Compound; Symmetry; System; Functional; Remark; Result
antiperovskite La3AlC; -; -; DFT-r2SCAN; In frozen waves, with the same functional and other k-points, the mode nearest to the one at 261i cm⁻¹ lies at 249i, so that frequency is doubtful; K_0 58 GPa
triclinic Zr2ON2; P1; valence-band holes; HSE06+SOC; -; "Seebeck coefficient (1e+18 cm⁻³ doping, 300 K) 603 uV/K; Seebeck coefficient (1e+19 cm⁻³ doping, 300 K) 406 uV/K; Seebeck coefficient (1e+20 cm⁻³ doping, 300 K) 216 uV/K; Seebeck coefficient (1e+21 cm⁻³ doping, 300 K) 58 uV/K"
hexagonal AlTe; P63/mmc; absolute temperature 600 K; r2SCAN+rVV10; -; "median group velocity of heat-carrying phonons along the direction of lowest thermal conductivity 0.88 km/s; median lifetime of the phonons responsible for heat conduction along the hardest heat-flow direction 30 ps"
AgZnGaTe3; Cm; -; r2SCAN+SOC; The undoped crystal's own electrons and holes change the coefficient by 10 μV/K or more up to 10¹⁸ per cm³ at 600 K and up to 10¹⁹ at 900 K, and the second set's often at heavier doping and lower temperature too. Those values, of which some even have their sign reversed, hang on the gap, and on giving electrons and holes the same relaxation time. r2SCAN usually makes a gap too narrow. HSE06 gives these bands a gap of 0.83 eV; "undoped Seebeck coefficient at 300 K -363 uV/K; undoped Seebeck coefficient at 600 K -192 uV/K; undoped Seebeck coefficient at 900 K -138 uV/K"
cubic RbMgBO3; P213; -; DFT-r2SCAN; signs depend on the cell's orientation; purely electronic Pockels coefficient r41 -0.18 pm/V
monoclinic ordered Mg0.5Cd0.5O; Cm; -; DFT-r2SCAN; -; "stiffness coefficient c11 180 GPa; stiffness coefficient c12 69.0 GPa; stiffness coefficient c13 92.3 GPa; stiffness coefficient c22 166 GPa; stiffness coefficient c23 96.3 GPa; stiffness coefficient c33 164 GPa"
cubic TiIrZnAl; F-43m; free carriers (electrons); r2SCAN+SOC; The undoped crystal's own electrons and holes change the coefficient by 10 μV/K or more up to 10¹⁹ per cm³ at 600 K and up to 10²⁰ at 900 K, and the second set's often at heavier doping and lower temperature too. Those values, of which some even have their sign reversed, hang on the gap, and on giving electrons and holes the same relaxation time. HSE06 gives these bands a gap of 0.71 eV; "Seebeck coefficient (1e+18 cm⁻³ doping, 900 K) 70 uV/K; Seebeck coefficient (1e+19 cm⁻³ doping, 900 K) 40 uV/K; Seebeck coefficient (1e+20 cm⁻³ doping, 900 K) -192 uV/K; Seebeck coefficient (1e+21 cm⁻³ doping, 900 K) -210 uV/K"
Sr2Bi2O2Se3; C2/m; -; DFT-r2SCAN; -; "energy above hull (E_hull) 0.0 meV atom⁻¹; E_coh per atom 4.07 eV per atom; volumetric mass density 6.42 g/cc; DFT+SOC formation energy -1.621 eV per atom"